| Compound | Space group | Case | Method | Result |
|---|---|---|---|---|
| rhombohedral PbGeCTe | R3m | same cell size and shape as PbSiCTe | rVV10 | average distance from each atom to its closest neighbor 2.236 Å; first-shell ⟨d⟩ at the Ge site 1.873 Å |
| SnSiO4 | Cmmm | +4.5% shear strain between [010] and [100] | DFT (PBEsol) | average distance from each atom to its closest neighbor 1.840 Å; d_min(Sn–first shell) 2.020 Å; largest Sn–ligand distance in the first coordination shell 2.082 Å |
| orthorhombic W₃GeSi₅ | Fmm2 | uniaxial ε_[001] = -3%, ε_⊥ = 0 | r2SCAN meta-GGA | average distance from each atom to its closest neighbor 2.529 Å; d_min(Si–first shell) 2.514 Å; largest Si–ligand distance in the first coordination shell 2.647 Å |
| orthorhombic Cd₂SSe | I2₁2₁2₁ | under biaxial strain of +2% in the (001) plane, other dimensions fixed | r2SCAN meta-GGA | average distance from each atom to its closest neighbor 2.611 Å; d_min(S–first shell) 2.586 Å; largest S–ligand distance in the first coordination shell 2.596 Å |
| trigonal ScInAlN₃ | P3m1 | uniaxial ε_[11̄00] = -4.5%, ε_⊥ = 0 | DFT-LDA | average distance from each atom to its closest neighbor 2.086 Å; d_min(N–first shell) 2.007 Å; largest N–ligand distance in the first coordination shell 2.270 Å |
| normal spinel Mg2TiO4 | Fd-3m | on the lattice of Fe2TiO4 | DFT (PBEsol) | average distance from each atom to its closest neighbor 1.909 Å; ⟨d_NN⟩ (Mg site, 6-fold coordination) 2.086 Å |
| WPt₂Se₆ | - | nanosheet | DFT (PBEsol) | average distance from each atom to its closest neighbor 2.505 Å; thickness t measured between outermost atomic centres 3.133 Å; lattice constant a 6.029 Å; ⟨d_NN⟩ (Se site, 3-fold coordination) 2.549 Å |
| tetragonal BaCaZr₂O₆ | I4̄2m | same cell size and shape as BaCaTi₂O₆ | DFT (PBEsol) | average distance from each atom to its closest neighbor 2.087 Å; ⟨d_NN⟩ (Zr site, 6-fold coordination) 2.008 Å |
| monoclinic NbW₃S₇Se | Pm | uniaxial ε_[010] = +1.5%, ε_⊥ = 0 | PBE+D3(BJ) | average distance from each atom to its closest neighbor 2.424 Å; d_min(S–first shell) 2.402 Å; largest S–ligand distance in the first coordination shell 2.456 Å |
| GaSBr | Pmmn | on the lattice of CrSBr | rev-vdW-DF2 | average distance from each atom to its closest neighbor 2.438 Å; ⟨d_NN⟩ (Ga site, 6-fold coordination) 2.463 Å |
| WMoS₄ | - | nanosheet, under an in-plane biaxial strain of +2% | DFT (PBE) | average distance from each atom to its closest neighbor 2.427 Å; thickness t measured between outermost atomic centres 3.094 Å; d_min(Mo–first shell) 2.430 Å; largest Mo–ligand distance in the first coordination shell 2.439 Å |
| Pb2NBr | R-3m | on the lattice of Pb2NI | r2SCAN meta-GGA | average distance from each atom to its closest neighbor 2.835 Å; ⟨d_NN⟩ (Br site, 6-fold coordination) 3.404 Å |
| GeSc2TeS3 | Imm2 | +3.6% biaxial strain in the (001) plane, other dimensions held | DFT-LDA | average distance from each atom to its closest neighbor 2.476 Å; d_min(Te–first shell) 2.800 Å; largest Te–ligand distance in the first coordination shell 2.876 Å |
| cubic Laves phase HfW₂ | - | uniaxial ε_[111] = +3%, ε_⊥ = 0 | DFT (PBE) | average distance from each atom to its closest neighbor 2.858 Å; d_min(Hf–first shell) 3.162 Å; largest Hf–ligand distance in the first coordination shell 3.394 Å |
| HfPtSi | F-43m | on the lattice of HfNiSi | DFT (PBEsol) | average distance from each atom to its closest neighbor 2.477 Å; ⟨d_NN⟩ (Pt site, 8-fold coordination) 2.477 Å |
| monoclinic AuAgSn₃ | C2 | shear strain of +1.2% between the [001] and [010] directions | DFT (PBEsol) | average distance from each atom to its closest neighbor 2.763 Å; d_min(Ag–first shell) 2.777 Å; largest Ag–ligand distance in the first coordination shell 3.143 Å |
| orthorhombic TaNbN₂ | Pmm2 | shear strain of +1.5% between the [100] and [001] directions | DFT (PBEsol) | average distance from each atom to its closest neighbor 2.197 Å; d_min(N–first shell) 2.186 Å; largest N–ligand distance in the first coordination shell 2.247 Å |
| W₄Te₃S₅ | - | nanosheet, under an in-plane biaxial strain of +1.5% | DFT (PBEsol) | average distance from each atom to its closest neighbor 2.495 Å; thickness t measured between outermost atomic centres 3.457 Å; d_min(W–first shell) 2.374 Å; largest W–ligand distance in the first coordination shell 2.831 Å |
| cubic Li₂S | - | under biaxial strain of +3.6% in the (110) plane, other dimensions fixed | DFT (PBE) | average distance from each atom to its closest neighbor 2.502 Å; d_min(Li–first shell) 2.502 Å; largest Li–ligand distance in the first coordination shell 2.555 Å |
| NaK3S2 | Fd-3m | on the lattice of NaAg3S2 | DFT-LDA | average distance from each atom to its closest neighbor 2.700 Å; ⟨d_NN⟩ (K site, 2-fold coordination) 2.698 Å |
| monoclinic PtPd₂TiSi₄ | Pm | same cell size and shape as PtPd₂NiSi₄ | DFT (PBE) | average distance from each atom to its closest neighbor 2.440 Å; ⟨d_NN⟩ (Ti site, 10-fold coordination) 2.645 Å |
| In7GaAs8 | Pm | -2.25% biaxial strain in the (001) plane, other dimensions held | DFT-LDA | average distance from each atom to its closest neighbor 2.528 Å; d_min(In–first shell) 2.553 Å; largest In–ligand distance in the first coordination shell 2.602 Å |
| Ba2TiRuO6 | I4/mmm | on the lattice of Sr2TiRuO6 | r2SCAN meta-GGA | average distance from each atom to its closest neighbor 2.113 Å; ⟨d_NN⟩ (Ba site, 12-fold coordination) 2.772 Å |
| orthorhombic SnO₂ | Pbcn | same cell size and shape as TiO₂ | DFT (PBEsol) | average distance from each atom to its closest neighbor 1.942 Å; ⟨d_NN⟩ (Sn site, 6-fold coordination) 1.990 Å |